PBEsol gives GaAl₂PtEu (Fmm2) an average DOS within approximately ±0.4 eV of the Fermi level of 1.042 states/eV per atom, a spin polarisation near the Fermi level of 61.80 %, a max. atomic spin moment ms of 6.639 μ_B and an E_mix (ref. EuPtGa₃ and EuPtAl₃, both I4mm) of -71.54 meV/atom.
vdW-DF-cx predicts that GeSSe (P2₁/m) (remark: doubtful: it includes the strain energy of another functional's geometry) has a ΔHf of -0.26 eV atom⁻¹.